First-principles data

Formula  Case  Method  Remark  Molecular adsorption energy (negative if bound) [eV]
a-Si₃N₄ with 4.3 NH₂/nm² and 4.3 NH/nm²  MoF6 adsorbed on a full inhibitor layer of acetic acid (bound by AcOH + NH2* → C2H3O2* + NH3; 4.3 per nm²), less one molecule per cell,, cell footprint 1.16 nm²  r2SCAN+rVV10  not checked against measurements; one patch of a glass that a learned potential made; the slab has a lower form  -0.90
bare TiN(100) surface  bis(ethylbenzene)molybdenum adsorbed on a full inhibitor layer of acetic acid (bound by AcOH → C2H3O2* + ½ H2; 5.6 per nm²), cell footprint 1.78 nm²  r2SCAN+rVV10  not checked against measurements  -0.60
amorphous Al₂O₃ film surface with an areal OH density of 7.2/nm²  ethanol adsorbed, cell footprint 1.11 nm²  ωB97M-V//r2SCAN+rVV10  not checked against measurements; one patch of a glass that a learned potential made; the slab has a lower form  -1.19
dehydrated amorphous SiO₂ with 1.4 free OH groups per nm² and strained, exposed Si atoms  HfCl4 adsorbed on a full inhibitor layer of aniline (bound by aniline → C6H6N* + H*; 1.4 per nm²), cell footprint 1.45 nm²  rev-vdW-DF2//r2SCAN+rVV10  not checked against measurements; one patch of a glass that a learned potential made; the slab has a lower form  -0.90
clean W(110)  tris(dimethylamino)silane adsorbed on a full inhibitor layer of (dimethylamino)trimethylsilane (bound by SiMe3(NMe2) → SiC5H14N* + ½ H2; 2.0 per nm²), cell footprint 1.48 nm²  rev-vdW-DF2//r2SCAN+rVV10  not checked against measurements  -0.58
clean Ru(0001)  bis(ethylbenzene)molybdenum adsorbed, cell footprint 1.01 nm²  optB88-vdW//r2SCAN+rVV10  not checked against measurements; a structure isn't fully relaxed; crowded by its periodic images; the adsorbed molecule has a nearly broken bond  -2.69
amorphous HfO2 with 6.7 OH per nm²  1,3-dimethylimidazol-2-ylidene adsorbed, 1.19 nm² cell  rev-vdW-DF2//r2SCAN+rVV10  not checked against measurements; one patch of a glass that a learned potential made  -1.50
bare Mo(110)  tricarbonyl(cycloheptatriene)molybdenum adsorbed on a full inhibitor layer of (dimethylamino)trimethylsilane (bound by SiMe3(NMe2) → SiC5H14N* + ½ H2; 2.0 per nm²), less one molecule per cell,, 1.54 nm² cell  r2SCAN+rVV10  not checked against measurements; the adsorbed molecule has taken so much charge that it has all but reacted  -5.81
clean Cu(111)  HfCl4 adsorbed on a full inhibitor layer of 1-octanethiol (bound by OctSH → C8H17S* + ½ H2; 6.1 per nm²), cell footprint 1.48 nm²  r2SCAN+rVV10  not checked against measurements  -0.29
amorphous Ta₂O₅ film surface with an areal OH density of 4.7/nm²  MoCl5 adsorbed on a full inhibitor layer of (dimethylamino)trimethylsilane (bound by SiMe3(NMe2) + H* → SiC3H9* + C2H7N; 3.9 per nm²), less one molecule per cell,, cell footprint 1.27 nm²  rev-vdW-DF2//r2SCAN+rVV10  not checked against measurements; one patch of a glass that a learned potential made; the slab has a lower form  -0.45
AlN(0001) with 0.75 ML NH₂ + 0.25 ML NH₃ on the surface Al atoms  HfCl4 adsorbed, cell footprint 1.00 nm²  rev-vdW-DF2//r2SCAN+rVV10  not checked against measurements; the polar slab has an unscreened field  -1.34
hydroxylated monoclinic ZrO2(-111), with 4.5 bridging OH per nm²  MoO2Cl2 adsorbed on a full inhibitor layer of butanal (bound by butanal + H* → C4H9O*; 3.0 per nm²), 1.33 nm² cell  r2SCAN+rVV10  not checked against measurements; it binds more strongly between the inhibitors  -1.43